Simulation summary

At the SCAN level, an Al-on-Ge substitution (Al_Ge) in rhombohedral GeSb₂Te₄ (No. 160) (substituted fraction x = 1/4) (remark: doubtful: it includes the strain energy of another functional's geometry) shows a substitutional energy of -0.39 eV.

At the DFT-r2SCAN level, a substitutional As impurity (As_Si) in BC8 Si (substituted fraction x = 1/32) shows a substitutional energy of 0.30 eV.

According to PET-OMAD-S (machine-learned potential), a Sb-on-As substitution (Sb_As) (site 2 of 4) in orthorhombic GaAl₅As₆ (No. 25) (substituted fraction x = 1/12) has a substitutional energy of 0.66 eV.

According to rSCAN, an As-on-Se substitution (As_Se) in rhombohedral WMoS₃Se (No. 160) ((0001) biaxial strain ε_∥ = -1.5% (ordered-cell indexing), 1 of 4 sublattice sites) (remark: doubtful: it includes the strain energy of another functional's geometry) has a substitutional energy of 1.69 eV.